{"formula": "Fm-3m Ca(111) on R-3m MgCN2(01-12)", "xc": "r²SCAN+rVV10", "remark": "this method failed a lab check: work of separation", "separation work [J/m²]": 0.537}
{"formula": "Ti (0001) on ScPd3 (111)", "xc": "r²SCAN+rVV10", "separation work [J/m²]": 4.73, "d_min (film–substrate) [Å]": 2.69, "ΔΦ (Ti relative to ScPd3) [eV]": 0.409}
{"formula": "KLaO2 (0001) on K2O (111)", "xc": "r²SCAN+rVV10", "separation work [J/m²]": 0.630, "d_min (film–substrate) [Å]": 2.54, "interface dipole [eV]": -0.851}
{"formula": "Ti3AlC2 (0001) on Al (111)", "xc": "r²SCAN+rVV10", "separation work [J/m²]": 3.50, "d_min (film–substrate) [Å]": 2.65, "ΔΦ (Ti3AlC2 relative to Al) [eV]": 0.470}
{"formula": "Re (10-10) on BeAl2O4 (100)", "xc": "r²SCAN+rVV10", "remark": "this method failed a lab check: work of separation", "separation work [J/m²]": 2.86}
{"formula": "Nb (110) on Si2N2O (110), coincidence cell 2", "xc": "r²SCAN+rVV10", "remark": "this method failed a lab check: work of separation", "separation work [J/m²]": 2.57}
{"formula": "LaPb3 (100) on Ca2Ge (001)", "xc": "r²SCAN+rVV10", "remark": "this method failed a lab check: work of separation", "separation work [J/m²]": 1.13}
{"formula": "Pm-3m TbHg(110) on P-4m2 CdZnTe2(100) [zincblende (110)]", "xc": "r²SCAN+rVV10", "remark": "this method failed a lab check: work of separation", "separation work [J/m²]": 1.34}
{"formula": "SnS (100) on CdTe (110)", "xc": "r²SCAN+rVV10", "separation work [J/m²]": 0.247, "d_min (film–substrate) [Å]": 3.52, "interface dipole [eV]": -0.129}
{"formula": "La4Ti3O12 (01-12) on Si (110), coincidence cell 2", "xc": "r²SCAN+rVV10", "separation work [J/m²]": 1.26, "d_min (film–substrate) [Å]": 1.66, "interface dipole [eV]": -3.18}
{"formula": "Sb2Te (0001) on YCu5 (0001)", "xc": "r²SCAN+rVV10", "separation work [J/m²]": 1.57, "d_min (film–substrate) [Å]": 2.61, "ΔΦ (Sb2Te relative to YCu5) [eV]": -0.266}
{"formula": "R3m BaTiO3(11-20) on F-43m BP(110)", "xc": "r²SCAN+rVV10", "separation work [J/m²]": 1.56, "d_min (film–substrate) [Å]": 1.45, "interface dipole [eV]": -1.73}
{"formula": "Im-3m Li(110) on Pm-3m TmMg(110), fit 2", "xc": "r²SCAN+rVV10", "separation work [J/m²]": 1.41, "d_min (film–substrate) [Å]": 2.90, "ΔΦ (Li relative to TmMg) [eV]": -0.584}
{"formula": "F-43m YNiBi(110) on I-42d CuInSe2(110)", "xc": "r²SCAN+rVV10", "separation work [J/m²]": 1.28, "d_min (film–substrate) [Å]": 2.39, "interface dipole [eV]": -1.11}
{"formula": "LuPO4 (100) on Ge (111)", "xc": "r²SCAN+rVV10", "separation work [J/m²]": 0.750, "d_min (film–substrate) [Å]": 2.02, "interface dipole [eV]": -0.554}
{"formula": "Zr (0001) on Na2S (110), coincidence cell 4", "xc": "r²SCAN+rVV10", "remark": "this method failed a lab check: work of separation", "separation work [J/m²]": 1.14}